Calculated properties

Q: What does PBEsol give for Ta5MoCN5 in P3m1?
A: The atomic volume is 11 A^3/atom.

Q: What does r2SCAN give for CdAs2 (cadmium diarsenide) in I4122, no. 98?
A: The computed electronic band gap is 0.6 eV.
Experimentally, it has a band gap of 1.0 eV (298 K).

Q: What does PBEsol give for PdBaSb in P-6m2, no. 187 (remark: doubtful: two programs disagree under PBEsol)?
A: The phonon-limited basal-plane resistivity at room temperature is 24.35 uOhm cm, the phonon resistivity ρ_ph parallel to c at room temperature is 264.4 uOhm cm and the electron-phonon coupling constant λ is 0.521.

Q: What does r2SCAN give for Sn3Rh3Zr3Li2Na in Imm2, no. 44 (at 9 GPa) (remark: without LO-TO splitting)?
A: The maximum zone-center phonon frequency (no LO-TO splitting) is 421 1/cm.